First-principles data

Formula, Space group, Case, Functional, Remark, Formation energy [eV]
chalcopyrite magnesium silicon arsenide, I-42d, "neutral v_As, vs. pure elements, 32 atoms/cell", GGA-PBEsol, doubtful, 2.64
Nb (niobium), -, "neutral H_i, vs. pure elements, 32 atoms/cell", SevenNet-0 (machine-learned potential), -, -0.22
cubic Rb2SbBr6 (rubidium hexabromoantimonate(IV)), Fm-3m, "neutral C_i, vs. pure elements, 36 atoms/cell", RPBE, doubtful: it includes the strain energy of another functional's geometry, 3.69
α-Al2O3, R-3c, "neutral O vacancy, 40-atom cell, O-rich", MACE-MPA-0 (machine-learned potential), -, 7.99